At the DFT-LDA level, a 3-layer stack of H-MoTe2 in AbA BcB CaC stacking (sites lettered from the bottom, anions in capitals, in an applied vertical field D/ε0, positive upward, atoms held fixed) (remark: not checked against measurements) shows a calculated band gap at -2 V/nm of 0.848 eV, a calculated band gap at -1 V/nm of 0.858 eV, a calculated band gap at -0.4 V/nm of 0.850 eV, a calculated band gap at 0 V/nm of 0.839 eV, a calculated band gap at 0.4 V/nm of 0.825 eV and a calculated band gap at 1 V/nm of 0.798 eV. At the HSE06 on r²SCAN+rVV10 geometries level, a stack of two MoSSe monolayers with opposing dipoles (Se-Mo-S/S-Mo-Se) in the AbA BcB arrangement (sites lettered from the bottom, anions in capitals, in an applied vertical field D/ε0, positive upward, atoms held fixed) (remark: not checked against measurements) shows a calculated band gap at -2 V/nm of 1.359 eV, a calculated band gap at 0 V/nm of 1.417 eV and a calculated band gap at 2 V/nm of 1.292 eV.